Computed values

Within r2SCAN meta-GGA, tetragonal lithium metaborate (LiBO2) (P4_12_12, no. 92) is found to have a formation energy of -2.5 eV/atom. Measurements on LiBO2 (P21/c) find a formation enthalpy of -1032.2 kJ/mol (298.15 K).